Formula & Symmetry & System & Functional & Result & expt. \\
\hline
AgInTe2 & I-42m & +0.5% biaxial strain in the (110) plane & DD-r²SCANH & theoretical direct gap E_g,dir 1.955 eV & unstrained AgInTe2 (I-42d): smallest direct gap = 1.12 eV (300 K, absorption) \\
hexagonal CsScTe₂ & P6₃/mmc, no. 194 & - & DFT-HSE06 & theoretical direct gap E_g,dir 2.245 eV; m_h* (harmonic average over directions) 0.368 m_0 & - \\
rhombohedral YInCO & R3̄m, no. 166 & - & HSE12 & theoretical direct gap E_g,dir 1.544 eV; m_h* (harmonic average over directions) 0.287 m_0; modulus of rigidity (Hill average) 82.69 GPa; Young's modulus E in the Hill approximation 208.0 GPa; elastic constant C11 286.8 GPa; elastic constant C12 73.38 GPa & - \\
cubic KSrSb & F4̄3m, no. 216 & - & DD-RSH-CAM & theoretical direct gap E_g,dir 2.401 eV & - \\